crystal, symmetry, functional, remark, enthalpy of mixing ΔH_mix from the Cc end members CuGe2As3 and CuPb2As3 [meV atom⁻¹]
Cu2PbGe3As6, "P1, #1", BEEF-vdW, doubtful: it includes the strain energy of another functional's geometry, 11.10